Computed values

[r2SCAN] ordered PbZr0.5Ti0.5O3 in R3m, rhombohedral, iridium substituting for titanium (Ir_Ti) (remark: this charge state isn't settled): Bader charge on Ir for defect charge state q = +4 = 2.41 e